compound, symmetry, system, theory, remark, quadrupole coupling constant C_Q of ³⁹K [MHz], integrated spin magnetization in the atom's Voronoi volume [electrons]
wurtzite GaN, P63mc, "K on Ga's site, charge +1, spin 3/2, about Cs symmetry, nucleus: K with 5 N at 2.36 to 3.20 Å, part of the defect, 2.36 Å from the atom with the most spin", DD-PBE0 on HSE06 geometries, a state with opposed spins is lower; the ground state is unsure, -3.24, 0.114